At the r2SCAN ΔSCF level, a Ti atom (bonded to 5 N at 2.08 to 2.14 Å and 1 O at 2.09 Å; bonded to the added O; 2.1 Å into the electrode from the electrode's outer plane) at O on N's site (in the electrode's outer plane) in a stack of MIM structure with a monoclinic ZrO$_{2}$(010) dielectric and TiN(001) electrodes (remark: atoms' shifts narrowly missed their lab check; one small model of the interface; the stack has a lower, rebuilt form; the stack's own moments are left out) shows a Ti 2p3/2 BE (vs. E$_{F}$, calibrated to one measured line) of 455.07 eV and a Ti 2p BE shift vs. the mean BE inside the defect-free electrode of -0.05 eV.
At the rev-vdW-DF2 level, an ordered monolayer of the thiol C6H5F9S (R-SH → RS* + H*, R = 1H,1H,2H,2H-perfluorohexyl, H* on a surface anion) on (-111) face of bare monoclinic ZrO$_{2}$ (molecules packed at 2.25 per nm², 1 to a cell) shows a number of gauche dihedrals in the tail chains of 0 per cell, an avg. no. of bonds to substrate of 2 per molecule and a bond length ⟨r(S_mol–Zr_surf)⟩ of 2.75 angstrom.
According to HISS + one-dimensional multiphonon theory with HSE06 coupling, bismuth replacing zinc in zinc(II) oxide (total magnetization (μB): 0 for q = +3, 1 for q = +2) (remark: one vibration describes it poorly; other routes probably dominate; such values missed their lab check badly, and real capture can be far faster) has a direct non-radiative multiphonon capture cross-section for electrons at 300 K, defect initially in charge state +3 of 2.7e-21 cm².
At the HISS level, F_O in low-density a-InGaZnO$_{4}$ (4.75 g/cm³) (site-averaged) (remark: a learned potential made the glass; not checked against measurements; a lower hop is often missed; one hop doesn't show how mobile it is) shows a minimum hopping barrier E$_{b}$ of F in charge state +1 of 1.76 eV.
According to HSE06, hafnium replacing aluminum in aluminum nitride (q = 0, S = 1/2, approximate Cs symmetry) has a summed spin population Σρ(Al) of 0.35 electrons, a summed spin population Σρ(Hf) of 0.33 electrons and a summed spin population Σρ(N) of 0.32 electrons.
According to one-shot HSE06 on r2SCAN+rVV10 orbitals and geometries, an unsupported (111) nanosheet comprising 2 cationic layers of orthorhombic Pca21-HfO$_{2}$ (bulk P along [001], 4 surface oxygen per face per 45 Å² cell replaced, each by 2 fluorine atoms) (remark: not checked against measurements; it may have no barrier to the lower form; only metastable; the k-mesh can miss a band edge) has an electron affinity of the P+ face measured from the bulk E$_{C}$ of 4.34 eV and an electron affinity (EA) based on the bulk conduction band edge, on the face with negative polarisation charge of 4.76 eV.
At the r2SCAN level, an In atom (bonded to 6 O; 3.06 Å from the defect) at interstitial H (charge -1; as H on metal; nearest metals In at 1.8 Å, In at 2.1 Å, In at 3.1 Å, Ga at 3.3 Å and Ga at 3.3 Å) in amorphous In-Ga oxide (In:Ga = 1:1) (remark: such values missed their lab check, which had only other elements; a learned potential made the glass; usually not the lowest form at this charge; includes a lasting rearrangement of the glass) shows a ¹¹⁵In nuclear quadrupole coupling constant (C_Q) of -198 MHz and an EFG tensor asymmetry of 0.50.
At the ωB97M-V with measured sublimation enthalpies level, the reaction Rh(acac)(CO)2(g) → Rh(s) + CH2C(OH)CHCO(g) + 1/2 C2H2(g) + 2 CO(g) + H2(g) (acac: acetylacetonate) (remark: this method missed its lab check) shows a heat of reaction at 298 K (ΔH) of 3.61 eV.